crystal	space group	case	theory	remark	result
Si (silicon)	Fd-3m, cubic	substitutional Se on the Si site at the 30° Shockley partial dislocation, Burgers vector 1/6⟨112⟩, line along ⟨110⟩, glide plane (111), core structure: glide set, with its core atoms paired along the line, one defect per 15.4 Å of line	r2SCAN	this method missed its lab check	dislocation binding energy with the Fermi level at the middle of the band gap, positive if attractive, defect charge +1 in the bulk and 0 at the dislocation core 0.76 eV; Eb to the dislocation (q = +1, Eb > 0 attractive) 0.64 eV; Eb to the dislocation (q = 0, Eb > 0 attractive) 0.95 eV
SiC (silicon carbide)	F-43m, cubic	Ga dopant on the Si sublattice at the C-core Lomer dislocation (pure edge), Burgers vector 1/2⟨110⟩, line along ⟨110⟩, glide plane (001), core structure: 5/7 ring, one defect per 12.3 Å of line	HSE06 on r²SCAN geometries	the same calculation in r2SCAN missed its lab check in Si; the crystal between the cell's cores is strongly sheared	defect–dislocation binding energy at EF = EV + 0.34 eV, positive for attraction 1.34 eV; defect–dislocation binding energy at EF = EV + 2.18 eV, positive for attraction 1.34 eV